Relaxed structures from a DFT study of Cr on Al's site at the threading edge (a-type) dislocation in AlN (P63mc)

They can include metastable forms and reference structures, such as a clean host or a free molecule. Learned potentials proposed many of the starting structures, and made any amorphous part.

The defect in the perfect supercell (Al335CrN336, charge +2, net moment 1 μB), relaxed in r2SCAN:
672
Lattice="17.088 -18.8346 0 20.1949 18.8346 0 0 0 9.9566" pbc="T T T"
Al 15.484 -14.323 0.011
Al 18.697 -14.322 0.019
Al 1.551 -0.955 0.011
Al 35.734 -0.964 0.014
Al 3.159 1.828 0.019
Al 34.12 1.832 0.014
N 17.086 -17.042 1.798
N 15.532 -14.351 1.89
N 18.643 -14.353 1.898
N 21.746 -14.352 1.891
N 10.875 -11.66 1.884
N 13.982 -11.662 1.886
N 17.089 -11.663 1.891
N 20.194 -11.663 1.887
N 23.301 -11.661 1.885
N 9.321 -8.969 1.882
N 12.428 -8.97 1.883
N 15.535 -8.971 1.885
N 18.642 -8.971 1.885
N 21.748 -8.971 1.883
N 24.855 -8.969 1.882
N 7.767 -6.277 1.882
N 10.874 -6.279 1.882
N 13.981 -6.279 1.881
N 17.088 -6.279 1.881
N 20.195 -6.279 1.881
N 23.302 -6.279 1.881
N 26.409 -6.278 1.881
N 29.517 -6.277 1.882
N 6.212 -3.586 1.885
N 9.32 -3.587 1.882
N 12.427 -3.588 1.881
N 15.534 -3.588 1.879
N 18.642 -3.588 1.879
N 21.749 -3.588 1.879
N 24.856 -3.588 1.88
N 27.964 -3.587 1.882
N 31.071 -3.586 1.885
N 1.552 -0.899 1.889
N 4.657 -0.894 1.891
N 7.765 -0.896 1.885
N 10.873 -0.897 1.881
N 13.98 -0.897 1.879
N 17.088 -0.897 1.878
N 20.195 -0.897 1.878
N 23.303 -0.897 1.879
N 26.41 -0.896 1.881
N 29.518 -0.896 1.885
N 32.626 -0.895 1.892
N 35.733 -0.898 1.893
N 3.105 1.796 1.898
N 6.21 1.794 1.887
N 9.319 1.794 1.883
N 12.427 1.794 1.88
N 15.534 1.794 1.878
N 18.642 1.794 1.878
N 21.749 1.794 1.878
N 24.857 1.794 1.88
N 27.964 1.794 1.883
N 31.072 1.795 1.887
N 34.176 1.797 1.893
N 7.766 4.484 1.885
N 10.873 4.485 1.881
N 13.981 4.485 1.879
N 17.088 4.485 1.878
N 20.195 4.485 1.878
N 23.303 4.485 1.879
N 26.41 4.485 1.881
N 29.517 4.485 1.884
N 32.625 4.484 1.889
N 9.32 7.175 1.882
N 12.428 7.176 1.88
N 15.535 7.176 1.879
N 18.642 7.176 1.879
N 21.749 7.176 1.879
N 24.856 7.176 1.88
N 27.963 7.176 1.882
N 10.875 9.866 1.881
N 13.982 9.867 1.881
N 17.089 9.867 1.881
N 20.195 9.867 1.881
N 23.302 9.867 1.881
N 26.409 9.867 1.881
N 15.536 12.558 1.883
N 18.642 12.558 1.884
N 21.748 12.558 1.884
N 24.855 12.558 1.883
N 17.09 15.249 1.887
N 20.195 15.25 1.889
N 23.301 15.249 1.886
Al 13.964 -15.236 2.495
Al 17.084 -15.191 2.487
Al 20.212 -15.237 2.499
Al 12.42 -12.547 2.478
Al 15.53 -12.533 2.486
Al 18.647 -12.535 2.488
Al 21.756 -12.548 2.48
Al 10.872 -9.861 2.473
Al 13.979 -9.856 2.475
Al 17.089 -9.853 2.477
Al 20.198 -9.856 2.476
Al 23.306 -9.861 2.473
Al 26.411 -9.864 2.471
Al 9.322 -7.174 2.471
Al 12.428 -7.171 2.471
Al 15.535 -7.168 2.472
Al 18.643 -7.168 2.472
Al 21.75 -7.171 2.471
Al 24.856 -7.173 2.47
Al 27.961 -7.176 2.47
Al 4.667 -4.491 2.475
Al 7.772 -4.487 2.473
Al 10.877 -4.484 2.471
Al 13.983 -4.481 2.47
Al 17.089 -4.48 2.469
Al 20.195 -4.481 2.469
Al 23.301 -4.483 2.469
Al 26.406 -4.485 2.47
Al 29.511 -4.488 2.472
Al 3.125 -1.809 2.486
Al 6.225 -1.799 2.477
Al 9.327 -1.795 2.472
Al 12.431 -1.793 2.47
Al 15.536 -1.792 2.468
Al 18.642 -1.792 2.467
Al 21.747 -1.793 2.468
Al 24.852 -1.794 2.469
Al 27.956 -1.796 2.472
Al 31.058 -1.8 2.477
Al 34.158 -1.81 2.487
Al 1.6 0.865 2.487
Al 4.682 0.891 2.488
Al 7.777 0.896 2.476
Al 10.879 0.897 2.471
Al 13.984 0.897 2.468
Al 17.089 0.898 2.467
Al 20.194 0.897 2.467
Al 23.299 0.897 2.468
Al 26.404 0.896 2.47
Al 29.505 0.895 2.475
Al 32.599 0.89 2.487
Al 35.676 0.866 2.49
Al 6.225 3.591 2.48
Al 9.328 3.589 2.473
Al 12.431 3.588 2.469
Al 15.536 3.587 2.467
Al 18.641 3.587 2.467
Al 21.747 3.587 2.468
Al 24.852 3.587 2.469
Al 27.955 3.588 2.472
Al 31.057 3.591 2.478
Al 7.773 6.282 2.474
Al 10.878 6.279 2.47
Al 13.983 6.277 2.469
Al 17.088 6.276 2.468
Al 20.194 6.276 2.468
Al 23.3 6.277 2.469
Al 26.405 6.278 2.471
Al 29.51 6.281 2.473
Al 12.428 8.968 2.47
Al 15.534 8.966 2.47
Al 18.641 8.965 2.47
Al 21.748 8.965 2.47
Al 24.855 8.967 2.47
Al 27.961 8.97 2.471
Al 13.979 11.656 2.471
Al 17.086 11.653 2.472
Al 20.195 11.652 2.473
Al 23.304 11.654 2.473
Al 26.411 11.657 2.472
Al 15.528 14.342 2.475
Al 18.638 14.338 2.478
Al 21.752 14.339 2.478
Al 20.196 17.021 2.495
N 17.087 -15.257 4.372
N 13.982 -15.248 4.387
N 20.194 -15.248 4.39
N 12.43 -12.557 4.377
N 15.536 -12.561 4.381
N 18.64 -12.561 4.384
N 21.747 -12.558 4.378
N 10.876 -9.866 4.373
N 13.983 -9.868 4.375
N 17.088 -9.868 4.376
N 20.194 -9.868 4.375
N 23.301 -9.866 4.373
N 26.408 -9.866 4.37
N 9.321 -7.175 4.371
N 12.429 -7.176 4.371
N 15.535 -7.176 4.371
N 18.641 -7.176 4.371
N 21.748 -7.176 4.371
N 24.855 -7.175 4.37
N 27.962 -7.175 4.37
N 4.659 -4.482 4.375
N 7.767 -4.483 4.372
N 10.874 -4.484 4.37
N 13.981 -4.485 4.37
N 17.088 -4.485 4.369
N 20.195 -4.485 4.369
N 23.302 -4.485 4.369
N 26.409 -4.484 4.37
N 29.517 -4.483 4.372
N 3.104 -1.79 4.381
N 6.212 -1.792 4.376
N 9.32 -1.793 4.372
N 12.427 -1.794 4.369
N 15.534 -1.794 4.368
N 18.642 -1.794 4.367
N 21.749 -1.794 4.368
N 24.856 -1.794 4.369
N 27.964 -1.793 4.372
N 31.071 -1.792 4.376
N 34.179 -1.79 4.383
N 1.545 0.901 4.371
N 4.656 0.898 4.384
N 7.764 0.897 4.375
N 10.873 0.897 4.37
N 13.98 0.897 4.368
N 17.088 0.897 4.367
N 20.195 0.897 4.367
N 23.303 0.897 4.368
N 26.41 0.897 4.37
N 29.519 0.897 4.375
N 32.627 0.898 4.383
N 35.736 0.901 4.372
N 6.212 3.587 4.378
N 9.319 3.587 4.372
N 12.427 3.588 4.369
N 15.534 3.588 4.367
N 18.642 3.588 4.367
N 21.749 3.588 4.367
N 24.856 3.588 4.369
N 27.964 3.587 4.372
N 31.071 3.587 4.377
N 7.766 6.278 4.373
N 10.873 6.278 4.37
N 13.981 6.279 4.368
N 17.088 6.279 4.368
N 20.195 6.279 4.368
N 23.303 6.279 4.369
N 26.41 6.279 4.37
N 29.517 6.278 4.373
N 12.427 8.97 4.37
N 15.534 8.97 4.369
N 18.642 8.97 4.369
N 21.749 8.97 4.37
N 24.856 8.97 4.37
N 27.963 8.97 4.371
N 13.981 11.661 4.371
N 17.088 11.661 4.372
N 20.195 11.661 4.372
N 23.302 11.661 4.372
N 26.409 11.661 4.371
N 15.536 14.353 4.375
N 18.642 14.352 4.377
N 21.749 14.352 4.377
N 20.195 17.042 4.388
Al 17.088 -17.041 4.958
Al 15.524 -14.34 4.968
Al 18.651 -14.341 4.968
Al 21.763 -14.342 4.971
Al 10.867 -11.654 4.963
Al 13.975 -11.651 4.968
Al 20.202 -11.651 4.969
Al 23.309 -11.654 4.964
Al 17.089 -11.648 4.97
Al 9.319 -8.967 4.961
Al 12.425 -8.964 4.962
Al 15.534 -8.961 4.963
Al 18.644 -8.961 4.963
Al 21.752 -8.964 4.962
Al 24.858 -8.966 4.96
Al 7.769 -6.279 4.961
Al 10.875 -6.276 4.96
Al 13.982 -6.274 4.96
Al 17.089 -6.273 4.96
Al 20.196 -6.274 4.96
Al 23.303 -6.276 4.959
Al 26.408 -6.278 4.959
Al 29.514 -6.281 4.96
Al 6.219 -3.591 4.964
Al 9.324 -3.588 4.961
Al 12.43 -3.586 4.959
Al 15.536 -3.585 4.958
Al 18.642 -3.585 4.958
Al 21.748 -3.585 4.958
Al 24.854 -3.587 4.959
Al 27.959 -3.589 4.96
Al 31.064 -3.593 4.964
Al 1.557 -0.911 4.968
Al 4.67 -0.902 4.97
Al 7.774 -0.898 4.964
Al 10.879 -0.897 4.96
Al 13.983 -0.896 4.958
Al 17.089 -0.895 4.957
Al 20.195 -0.896 4.957
Al 23.3 -0.896 4.957
Al 26.404 -0.897 4.96
Al 29.508 -0.899 4.964
Al 32.612 -0.903 4.97
Al 35.727 -0.912 4.969
Al 3.12 1.798 4.968
Al 6.225 1.796 4.969
Al 9.327 1.795 4.962
Al 12.431 1.794 4.958
Al 15.536 1.794 4.957
Al 18.642 1.794 4.956
Al 21.747 1.794 4.957
Al 24.852 1.794 4.958
Al 27.955 1.794 4.962
Al 31.057 1.796 4.968
Al 34.162 1.799 4.969
Al 7.776 4.488 4.964
Al 10.879 4.486 4.96
Al 13.983 4.484 4.957
Al 17.089 4.483 4.956
Al 20.194 4.483 4.957
Al 23.3 4.484 4.958
Al 26.404 4.485 4.96
Al 29.507 4.488 4.963
Al 32.608 4.493 4.969
Al 9.325 7.177 4.96
Al 12.43 7.175 4.959
Al 15.535 7.173 4.958
Al 18.641 7.172 4.957
Al 21.747 7.172 4.958
Al 24.853 7.174 4.959
Al 27.958 7.177 4.961
Al 10.875 9.866 4.959
Al 13.981 9.863 4.959
Al 17.087 9.861 4.959
Al 20.195 9.86 4.96
Al 23.302 9.861 4.96
Al 26.408 9.865 4.96
Al 18.64 12.547 4.963
Al 21.75 12.547 4.963
Al 15.532 12.55 4.962
Al 24.857 12.552 4.962
Al 17.084 15.236 4.968
Al 20.195 15.23 4.969
Al 23.306 15.237 4.968
N 17.085 -17.043 6.866
N 15.538 -14.356 6.876
N 18.635 -14.358 6.878
N 21.746 -14.352 6.871
N 10.875 -11.66 6.863
N 13.984 -11.663 6.868
N 17.088 -11.663 6.869
N 20.193 -11.664 6.869
N 23.301 -11.661 6.864
N 9.321 -8.969 6.861
N 12.429 -8.97 6.862
N 15.535 -8.971 6.863
N 18.641 -8.971 6.863
N 21.748 -8.971 6.862
N 24.855 -8.969 6.86
N 7.767 -6.277 6.861
N 10.874 -6.279 6.86
N 13.981 -6.279 6.86
N 17.088 -6.279 6.86
N 20.195 -6.279 6.859
N 23.302 -6.279 6.859
N 26.409 -6.278 6.859
N 29.517 -6.277 6.86
N 6.212 -3.586 6.863
N 9.32 -3.587 6.861
N 12.427 -3.588 6.859
N 15.534 -3.588 6.858
N 18.642 -3.588 6.857
N 21.749 -3.588 6.857
N 24.856 -3.588 6.858
N 27.963 -3.587 6.86
N 31.071 -3.586 6.863
N 1.55 -0.891 6.876
N 4.658 -0.895 6.869
N 7.765 -0.896 6.863
N 10.873 -0.897 6.86
N 13.98 -0.897 6.857
N 17.088 -0.897 6.856
N 20.195 -0.897 6.856
N 23.303 -0.897 6.857
N 26.41 -0.897 6.859
N 29.518 -0.896 6.863
N 32.625 -0.895 6.87
N 35.733 -0.889 6.881
N 3.097 1.792 6.878
N 6.209 1.794 6.869
N 9.318 1.794 6.862
N 12.426 1.794 6.858
N 15.534 1.794 6.856
N 18.642 1.794 6.856
N 21.749 1.794 6.856
N 24.857 1.794 6.858
N 27.964 1.794 6.861
N 31.074 1.794 6.868
N 34.184 1.792 6.881
N 7.766 4.484 6.864
N 10.873 4.485 6.859
N 13.981 4.485 6.857
N 17.088 4.485 6.856
N 20.195 4.485 6.856
N 23.302 4.485 6.857
N 26.41 4.485 6.859
N 29.517 4.485 6.863
N 32.624 4.484 6.869
N 9.32 7.175 6.86
N 12.428 7.176 6.858
N 15.535 7.176 6.857
N 18.642 7.176 6.857
N 21.749 7.176 6.858
N 24.856 7.176 6.859
N 27.963 7.176 6.861
N 10.875 9.866 6.859
N 13.982 9.867 6.859
N 17.089 9.867 6.859
N 20.195 9.867 6.86
N 23.302 9.867 6.86
N 26.409 9.867 6.86
N 15.536 12.558 6.862
N 18.642 12.558 6.863
N 21.748 12.558 6.863
N 24.854 12.559 6.862
N 20.195 15.249 6.869
N 17.091 15.251 6.868
N 23.3 15.251 6.868
Al 17.086 -15.245 7.401
Al 26.411 -9.864 7.449
Al 9.322 -7.174 7.449
Al 12.428 -7.171 7.449
Al 15.535 -7.169 7.45
Al 18.643 -7.169 7.45
Al 21.749 -7.171 7.449
Al 24.856 -7.173 7.449
Al 27.961 -7.176 7.449
Al 10.877 -4.484 7.449
Al 13.983 -4.481 7.448
Al 17.089 -4.48 7.447
Al 20.195 -4.481 7.447
Al 23.301 -4.483 7.448
Al 26.406 -4.485 7.448
Al 12.431 -1.793 7.448
Al 15.536 -1.792 7.446
Al 18.642 -1.792 7.446
Al 21.747 -1.793 7.446
Al 24.852 -1.794 7.448
Al 27.956 -1.796 7.45
Al 1.554 0.894 7.401
Al 10.879 0.897 7.449
Al 13.984 0.897 7.446
Al 17.089 0.898 7.445
Al 20.194 0.897 7.445
Al 23.299 0.897 7.446
Al 26.404 0.896 7.449
Al 35.726 0.895 7.401
Al 12.431 3.588 7.448
Al 15.536 3.587 7.446
Al 18.641 3.587 7.445
Al 21.747 3.587 7.446
Al 24.852 3.587 7.448
Al 10.878 6.279 7.449
Al 13.983 6.277 7.447
Al 17.088 6.276 7.446
Al 20.194 6.276 7.446
Al 23.3 6.277 7.447
Al 26.406 6.278 7.449
Al 12.428 8.968 7.448
Al 15.534 8.966 7.448
Al 18.641 8.965 7.448
Al 21.748 8.965 7.448
Al 24.855 8.967 7.449
Al 27.961 8.97 7.449
Al 13.979 11.656 7.449
Al 26.411 11.658 7.45
Al 13.968 -15.237 7.453
Al 20.207 -15.24 7.455
Al 12.421 -12.548 7.454
Al 15.534 -12.542 7.452
Al 18.643 -12.543 7.455
Al 21.756 -12.549 7.455
Al 10.872 -9.861 7.451
Al 13.98 -9.857 7.452
Al 17.089 -9.855 7.453
Al 20.197 -9.858 7.452
Al 23.305 -9.861 7.451
Al 4.666 -4.49 7.452
Al 7.772 -4.486 7.451
Al 29.511 -4.488 7.45
Al 3.119 -1.801 7.452
Al 6.223 -1.798 7.454
Al 9.326 -1.795 7.45
Al 31.059 -1.799 7.454
Al 34.163 -1.803 7.455
Al 4.673 0.892 7.455
Al 7.776 0.895 7.452
Al 29.507 0.895 7.452
Al 32.608 0.891 7.455
Al 6.224 3.59 7.455
Al 9.327 3.588 7.451
Al 27.956 3.588 7.45
Al 31.058 3.59 7.454
Al 7.773 6.282 7.452
Al 29.51 6.281 7.451
Al 17.086 11.653 7.45
Al 20.195 11.653 7.451
Al 23.304 11.654 7.45
Al 15.528 14.344 7.452
Al 18.638 14.339 7.454
Al 21.752 14.34 7.454
Al 20.197 17.024 7.453
N 26.408 -9.866 9.349
N 9.321 -7.174 9.349
N 12.429 -7.176 9.349
N 15.535 -7.177 9.35
N 18.641 -7.177 9.35
N 21.747 -7.177 9.349
N 24.855 -7.175 9.348
N 27.962 -7.175 9.348
N 10.874 -4.485 9.349
N 13.981 -4.485 9.348
N 17.088 -4.485 9.347
N 20.195 -4.485 9.347
N 23.302 -4.485 9.347
N 26.409 -4.484 9.348
N 12.427 -1.794 9.348
N 15.534 -1.794 9.346
N 18.642 -1.794 9.346
N 21.749 -1.794 9.346
N 24.856 -1.794 9.347
N 27.964 -1.793 9.35
N 10.872 0.897 9.349
N 13.98 0.897 9.346
N 17.088 0.897 9.345
N 20.195 0.897 9.345
N 23.303 0.897 9.346
N 26.411 0.897 9.348
N 12.427 3.587 9.347
N 15.534 3.588 9.346
N 18.642 3.588 9.345
N 21.749 3.588 9.346
N 24.856 3.588 9.347
N 10.873 6.278 9.348
N 13.981 6.279 9.347
N 17.088 6.279 9.346
N 20.195 6.279 9.346
N 23.303 6.279 9.347
N 26.41 6.278 9.348
N 12.427 8.97 9.348
N 15.534 8.97 9.348
N 18.642 8.97 9.348
N 21.749 8.97 9.348
N 24.856 8.97 9.348
N 27.963 8.97 9.349
N 13.981 11.661 9.349
N 26.409 11.662 9.35
N 17.106 -15.319 9.375
N 13.982 -15.244 9.356
N 20.196 -15.246 9.359
N 12.431 -12.556 9.354
N 15.545 -12.57 9.356
N 18.635 -12.569 9.358
N 21.746 -12.557 9.356
N 10.876 -9.865 9.351
N 13.985 -9.869 9.352
N 17.088 -9.871 9.354
N 20.192 -9.869 9.352
N 23.3 -9.866 9.351
N 4.66 -4.479 9.352
N 7.767 -4.483 9.35
N 29.517 -4.483 9.35
N 3.1 -1.778 9.356
N 6.21 -1.791 9.354
N 9.319 -1.794 9.35
N 31.074 -1.791 9.355
N 34.183 -1.782 9.358
N 1.5 0.949 9.375
N 4.646 0.898 9.358
N 7.763 0.896 9.352
N 29.52 0.896 9.352
N 32.636 0.897 9.358
N 35.783 0.928 9.407
N 6.212 3.586 9.356
N 9.319 3.587 9.35
N 27.964 3.587 9.35
N 31.072 3.586 9.355
N 7.765 6.277 9.351
N 29.518 6.278 9.351
N 17.088 11.661 9.35
N 20.195 11.662 9.351
N 23.303 11.661 9.35
N 15.536 14.354 9.352
N 18.641 14.354 9.355
N 21.751 14.353 9.354
N 20.198 17.04 9.357
Cr 17.082 -17.044 9.928
Al 21.772 -14.336 9.949
Al 10.867 -11.652 9.942
Al 23.31 -11.652 9.942
Al 13.974 -11.649 9.944
Al 20.204 -11.648 9.946
Al 9.319 -8.966 9.939
Al 12.426 -8.964 9.94
Al 15.535 -8.961 9.942
Al 18.643 -8.961 9.942
Al 21.752 -8.963 9.94
Al 24.858 -8.966 9.939
Al 7.769 -6.279 9.939
Al 10.875 -6.277 9.938
Al 13.982 -6.274 9.938
Al 17.089 -6.273 9.938
Al 20.196 -6.274 9.938
Al 23.302 -6.276 9.937
Al 26.408 -6.278 9.938
Al 29.514 -6.281 9.938
Al 6.22 -3.591 9.942
Al 9.325 -3.588 9.939
Al 12.43 -3.586 9.937
Al 15.536 -3.585 9.936
Al 18.642 -3.585 9.936
Al 21.748 -3.586 9.936
Al 24.853 -3.587 9.937
Al 27.958 -3.589 9.939
Al 31.063 -3.592 9.942
Al 7.775 -0.899 9.942
Al 10.879 -0.897 9.938
Al 13.983 -0.896 9.936
Al 17.089 -0.895 9.935
Al 20.195 -0.896 9.935
Al 23.3 -0.896 9.936
Al 26.405 -0.898 9.938
Al 29.508 -0.9 9.942
Al 6.228 1.796 9.946
Al 9.327 1.794 9.94
Al 12.431 1.794 9.937
Al 15.536 1.794 9.935
Al 18.642 1.794 9.934
Al 21.747 1.794 9.935
Al 24.852 1.794 9.936
Al 27.955 1.794 9.94
Al 31.054 1.796 9.945
Al 7.778 4.488 9.942
Al 10.879 4.486 9.938
Al 13.983 4.484 9.936
Al 17.089 4.483 9.935
Al 20.194 4.483 9.935
Al 23.3 4.484 9.936
Al 26.404 4.485 9.938
Al 29.506 4.488 9.942
Al 32.6 4.5 9.947
Al 9.325 7.177 9.939
Al 12.43 7.175 9.937
Al 15.535 7.173 9.936
Al 18.641 7.172 9.936
Al 21.748 7.173 9.936
Al 24.853 7.174 9.937
Al 27.958 7.177 9.939
Al 10.875 9.866 9.938
Al 13.981 9.863 9.937
Al 17.087 9.861 9.938
Al 20.195 9.86 9.938
Al 23.302 9.861 9.938
Al 26.408 9.865 9.938
Al 18.64 12.546 9.941
Al 21.751 12.546 9.941
Al 15.532 12.551 9.94
Al 24.857 12.552 9.94
Al 17.082 15.233 9.945
Al 20.196 15.22 9.947
Al 23.307 15.236 9.944
Al 17.09 -11.647 9.951
Al 4.672 -0.901 9.951
Al 32.612 -0.903 9.951
